Calculated properties

r²SCAN run on Sr3CaTiO6 [R-3c, #167], species: O2 finished: energy required to liberate one O2 molecule = 11.38 eV per molecule, mass of O2 liberated in step 1 per unit mass of starting material = 6.0 %
r²SCAN run on potassium chromate(VI) [C2/m, #12] (remark: the crystal is unstable) finished: energy required to liberate one O2 molecule = 4.97 eV per molecule
r²SCAN run on distrontium rhodate [I4/mmm, #139] (remark: the crystal is unstable) finished: energy required to liberate one O2 molecule = 2.85 eV per molecule
r²SCAN run on K5TlO4 [Pmmn, #59] (remark: the crystal is unstable) finished: energy required to liberate one O2 molecule = 3.91 eV per molecule
r²SCAN run on Cu8(AsPO7)(P2O7)3 [P1] (remark: the crystal is unstable) finished: energy required to liberate one O2 molecule = 1.88 eV per molecule
r²SCAN+U run on cubic perovskite strontium ferrate(IV) finished: energy required to liberate one O2 molecule = 0.94 eV per molecule, mass of O2 liberated in step 1 per unit mass of starting material = 2.1 %
r²SCAN run on Ba3Ag2O5 [Immm, #71] (remark: the crystal is unstable) finished: energy required to liberate one O2 molecule = 1.10 eV per molecule
r²SCAN run on Ba2ScIrO6 [Fm-3m, #225] finished: energy required to liberate one O2 molecule = 4.35 eV per molecule, mass of O2 liberated in step 1 per unit mass of starting material = 6.6 %
r²SCAN run on LiLa2FeO6 [R-3, #148] finished: energy required to liberate one O2 molecule = 3.33 eV per molecule, mass of O2 liberated in step 1 per unit mass of starting material = 3.7 %
GGA-PBE run on NaTlO2 [R-3m, #166], species: O2, start: crystal finished: energy required to liberate one O2 molecule = 2.72 eV per molecule, mass of O2 liberated in step 1 per unit mass of starting material = 6.2 %
r²SCAN run on Ba2CaOsO6 [Fm-3m] finished: energy required to liberate one O2 molecule = 5.27 eV per molecule, mass of O2 liberated in step 1 per unit mass of starting material = 8.0 %
r²SCAN+U run on Li2NiO3 [C2/m, #12] finished: energy required to liberate one O2 molecule = 2.13 eV per molecule, mass of O2 liberated in step 1 per unit mass of starting material = 13.3 %
a search for the first decomposition (r²SCAN+U), in part estimated by learned potentials run on Cs2KMnO4 [Cmc2_1, #36] (remark: the crystal is unstable) finished: energy required to liberate one O2 molecule = 4.55 eV per molecule
r²SCAN run on rubidium peroxide [Immm, #71] finished: energy required to liberate one O2 molecule = 2.64 eV per molecule, mass of O2 liberated in step 1 per unit mass of starting material = 7.9 %
r²SCAN+rVV10 run on Ra2NdBiO6 [C2/m, #12] finished: energy required to liberate one O2 molecule = 4.52 eV per molecule, mass of O2 liberated in step 1 per unit mass of starting material = 1.8 %
r²SCAN run on BaAgO2 [P4/mmm, #123] (remark: the crystal is unstable) finished: energy required to liberate one O2 molecule = -0.26 eV per molecule
r²SCAN run on Na2LiBiO4 [P2/c, #13] (remark: the crystal is unstable) finished: energy required to liberate one O2 molecule = 1.70 eV per molecule
r²SCAN run on Rb5TlO4 [Cmc21] (remark: the crystal is unstable) finished: energy required to liberate one O2 molecule = 4.05 eV per molecule
r²SCAN run on NaBa2PuO6 [P2_1/c, #14] finished: energy required to liberate one O2 molecule = 4.57 eV per molecule, mass of O2 liberated in step 1 per unit mass of starting material = 3.3 %
r²SCAN run on CeTh3O8 [Cmmm, #65], species: O2 finished: energy required to liberate one O2 molecule = 8.73 eV per molecule, mass of O2 liberated in step 1 per unit mass of starting material = 1.0 %
r²SCAN run on NaRa2IO6 [Fm-3m, #225] finished: energy required to liberate one O2 molecule = 3.15 eV per molecule, mass of O2 liberated in step 1 per unit mass of starting material = 9.2 %
r²SCAN run on SrCa2Zr2O7 [Cmc2_1, #36], species: O2 finished: energy required to liberate one O2 molecule = 11.47 eV per molecule, mass of O2 liberated in step 1 per unit mass of starting material = 5.8 %
r²SCAN run on Ra2YBiO6 [Fm-3m], species: O2, start: crystal finished: energy required to liberate one O2 molecule = 4.45 eV per molecule, mass of O2 liberated in step 1 per unit mass of starting material = 1.9 %
r²SCAN run on Li4MoO5 [P-1, #2] finished: energy required to liberate one O2 molecule = 7.14 eV per molecule, mass of O2 liberated in step 1 per unit mass of starting material = 7.9 %